Computed values

rutile-type TaO2
functional: DFT (PBEsol)
average DOS within approximately ±0.2 eV of the Fermi level: 0.403 states/eV per atom

Sn2SSe2Te, isolated sheet
functional: DFT (PBE)
average DOS within approximately ±0.2 eV of the Fermi level: 0.238 states/eV per atom

HfMoSe4 (P-4m2)
functional: PW91
remark: doubtful
average DOS within approximately ±0.2 eV of the Fermi level: 0.244 states/eV per atom
spin polarisation near the Fermi level: 55.23 %

HFeO2 (Pmn21)
functional: DFT (PBEsol)
average DOS within approximately ±0.2 eV of the Fermi level: 0.460 states/eV per atom
spin polarisation near the Fermi level: -99.67 %
largest local spin magnetic moment μ_spin: 0.916 Bohr magnetons
relative total energy (Pnma phase taken as zero): -17.59 meV per atom
measured: HFeO2 (goethite, Pnma): ordered moment = 3.8 μB (for Fe)

PdNi3GeSi3 (Pm)
functional: DFT-LDA
average DOS within approximately ±0.2 eV of the Fermi level: 0.307 states/eV per atom

TaMoS4 (R3m)
functional: LAK
average DOS within approximately ±0.2 eV of the Fermi level: 0.358 states/eV per atom

KLaCr2O6 (P4/mmm)
functional: r2SCAN meta-GGA
average DOS within approximately ±0.2 eV of the Fermi level: 0.360 states/eV per atom
spin polarisation near the Fermi level: 100 %
largest local spin magnetic moment μ_spin: 1.653 Bohr magnetons

NiCuAl (Cm), +1.2% uniaxial strain along [001]
functional: DFT (PBEsol)
average DOS within approximately ±0.2 eV of the Fermi level: 0.508 states/eV per atom

SrAg2 (Imma)
functional: r2SCAN meta-GGA
average DOS within approximately ±0.2 eV of the Fermi level: 0.349 states/eV per atom

Co2NiSi6 (I4/mmm), -1% biaxial strain in the (100) plane
functional: optB88-vdW
average DOS within approximately ±0.2 eV of the Fermi level: 0.246 states/eV per atom

Hf4PtSi3 (Pm), +4.5% biaxial strain parallel to (001)
functional: r2SCAN meta-GGA
average DOS within approximately ±0.2 eV of the Fermi level: 0.574 states/eV per atom

ordered In0.5Al0.5Sb (Cm)
functional: r2SCAN meta-GGA
average DOS within approximately ±0.2 eV of the Fermi level: 0.405 states/eV per atom

MnHg2Ge2 (Fmmm)
functional: DFT (PBE)
remark: not the ground state
average DOS within approximately ±0.2 eV of the Fermi level: 0.368 states/eV per atom
spin polarisation near the Fermi level: 50.77 %
largest local spin magnetic moment μ_spin: 0.840 Bohr magnetons

PdSn (P63/mmc)
functional: DFT (PBEsol)
average DOS within approximately ±0.2 eV of the Fermi level: 0.467 states/eV per atom
mean Fermi speed: 8.106 10⁵ m/s

ScRe5Sn2C2 (I4/mmm)
functional: DFT (PBEsol)
average DOS within approximately ±0.2 eV of the Fermi level: 0.874 states/eV per atom

W2CuAl5 (P4/mmm), +1.6% uniaxial strain along [100], other dimensions held
functional: r2SCAN meta-GGA
average DOS within approximately ±0.2 eV of the Fermi level: 0.094 states/eV per atom
strain-induced change in total energy: 2.992 meV per atom
uniaxial normal stress (compression negative): 4.287 GPa

K5NI2 (P4/mmm)
functional: DFT (PBE)
remark: doubtful
average DOS within approximately ±0.2 eV of the Fermi level: 0.148 states/eV per atom

GeTaCSn (P3m1)
functional: DFT-LDA
average DOS within approximately ±0.2 eV of the Fermi level: 0.460 states/eV per atom

AgCuAl2 (R3m)
functional: DFT (PBEsol)
average DOS within approximately ±0.2 eV of the Fermi level: 0.299 states/eV per atom

RhCuAl2 (P4/mmm)
functional: r2SCAN meta-GGA
average DOS within approximately ±0.2 eV of the Fermi level: 0.281 states/eV per atom
mean Fermi speed: 7.393 10⁵ m/s

CuAg2Sn (Fm-3m), constrained to the LiAg2Sn lattice
functional: DFT (PBE)
average DOS within approximately ±0.2 eV of the Fermi level: 0.234 states/eV per atom
mean Fermi speed: 11.22 10⁵ m/s
free-carrier plasma energy averaged over all directions: 6.417 eV
directionally averaged resistivity–mean free path product: 13.63 10⁻¹⁶ Ω m²

KLaFeBiO6 (F-43m), constrained to the KLaFeNbO6 lattice
functional: PW91
average DOS within approximately ±0.2 eV of the Fermi level: 0.562 states/eV per atom
spin polarisation near the Fermi level: -86.44 %

Sr2RuNbO6 (C2/m), -1.6% biaxial strain parallel to (001)
functional: RPBE
average DOS within approximately ±0.2 eV of the Fermi level: 0.326 states/eV per atom
spin polarisation near the Fermi level: -81.97 %
largest local spin magnetic moment μ_spin: 0.717 Bohr magnetons

Fe2ZrSi2 (I4/mmm), +2.4% biaxial strain in (001), no Poisson relaxation
functional: DFT (PBE)
average DOS within approximately ±0.2 eV of the Fermi level: 0.669 states/eV per atom
strain-induced change in total energy: 18.66 meV per atom
average in-plane normal stress (+ tensile, − compressive): 8.770 GPa